Calculated properties

Compound  Symmetry  Theory  Formation enthalpy [eV atom⁻¹]
CrO(PO4)  P4/n  r2SCAN+rVV10  -2.15